tetragonal Cu5Ga2In (I4/mmm)
functional: r2SCAN
remark: doubtful: the cell and its end members may not have kept one structure
energy of mixing from In3Ga and Cu3Ga in the Pm-3m structure: 96.72 meV/atom